Simulation summary

Crystal, System, Theory, Remark, Segregation energy relative to the most stable site in bulk Mo (negative = favourable) [eV]
grain boundary diffusion of Al in bcc Mo along the Σ3(112)[1-10] symmetric tilt boundary, -, DFT (PBEsol), the same calculation in r2SCAN missed its lab check, 0.01
oxygen diffusion along the CSL heterointerface of Mo(110) and N-terminated TaN(0001) in the WC structure, "matched at 15:14 surface cells, rotated by 0.4°, TaN strained by 1.4% and -0.7%", DFT (r2SCAN), "this method missed its lab check; an idealized interface; metastable, as the host can rebuild around the defect", -2.38